Simulation summary

Pb₄SnSe₂Te₃ (Imm2, orthorhombic), neutral selenium vacancy (VSe) (site 1 of 2), 30-atom cell, from the pure elements by DFT-PBEsol -> formation enthalpy 2.25 eV
AgCu₂Zn₃ intermetallic (P4/mmm, tetragonal), neutral copper vacancy (VCu), 24-atom cell, from the pure elements by r2SCAN+rVV10 -> formation enthalpy 0.74 eV
WRh7 (Fm-3m), neutral W-on-Rh antisite (next to 12 Rh), 32-atom cell, Rh-rich by DFT-PBEsol (remark: doubtful) -> formation enthalpy -0.15 eV
CaPt₄Ag intermetallic (F4̄3m, cubic), neutral platinum vacancy (VPt), 24-atom cell, from the pure elements by PET-OMat-S (machine-learned potential) -> formation enthalpy 1.63 eV
YCo₄Ni₈ intermetallic (C2/m, monoclinic), neutral cobalt-on-nickel antisite defect (CoNi) (10-fold site), 26-atom cell, from the pure elements by DFT (r2SCAN) (remark: doubtful: it includes the strain energy of another functional's geometry) -> formation enthalpy 0.06 eV
titanium sulfide (TiS₃), neutral titanium-on-sulfur antisite defect (TiS) (4-fold site) in a sheet, 32-atom cell, Ti-rich by DFT-PBEsol -> formation enthalpy 0.77 eV
ordered Na₀.₅Li₀.₅HS (C2, monoclinic), neutral lithium-on-sodium antisite defect (LiNa), 24-atom cell, from the pure elements by PBEsol+D3 (remark: doubtful: it includes the strain energy of another functional's geometry) -> formation enthalpy 0.00 eV
Cu₂HgSnSe₃Te (Cm, monoclinic), neutral tin vacancy (VSn), 32-atom cell, from the pure elements by OFR2 (remark: doubtful: it includes the strain energy of another functional's geometry) -> formation enthalpy 2.44 eV
ordered ZnS₀.₅Se₀.₃₇₅Te₀.₁₂₅ (P3m1, trigonal), neutral sulfur vacancy (VS) (site 3 of 4), 48-atom cell, from the pure elements by optB88-vdW (remark: doubtful: it includes the strain energy of another functional's geometry) -> formation enthalpy 4.04 eV
Cd₄Zn₃SeTe₆ (R3m, rhombohedral), neutral tellurium vacancy (VTe) (site 4 of 6), 42-atom cell, from the pure elements by DFT (r2SCAN) -> formation enthalpy 2.65 eV
Zr₄IrGa intermetallic (I422, tetragonal), neutral gallium vacancy (VGa), 24-atom cell, from the pure elements by rev-vdW-DF2 (remark: doubtful: it includes the strain energy of another functional's geometry) -> formation enthalpy 2.56 eV
ruthenium telluride (Ru₃Te₈) (R3̄, rhombohedral), neutral ruthenium self-interstitial (Ruᵢ), 33-atom cell, Ru-rich by r2SCAN+rVV10 -> formation enthalpy -1.78 eV
ordered GaP₀.₆₂₅As₀.₃₇₅ (R3m, rhombohedral), neutral arsenic-on-gallium antisite defect (AsGa) (site 2 of 8), 48-atom cell, from the pure elements by BEEF-vdW (remark: doubtful: it includes the strain energy of another functional's geometry) -> formation enthalpy 2.43 eV
LaIrAl₆ intermetallic (P4/mmm, tetragonal), neutral iridium-on-lanthanum antisite defect (IrLa), 32-atom cell, from the pure elements by vdW-DF-cx (remark: doubtful: it includes the strain energy of another functional's geometry) -> formation enthalpy 4.45 eV
Hf4NiAl (I422), neutral Al-on-Ni antisite, 24-atom cell, from the pure elements by MACE-MPA-0 (machine-learned potential) -> formation enthalpy 0.13 eV
Li2MgCdBi2 (P-4m2), neutral Bi vacancy, 24-atom cell, from the pure elements by PET-MAD-S 1.6 (machine-learned potential) -> formation enthalpy 2.77 eV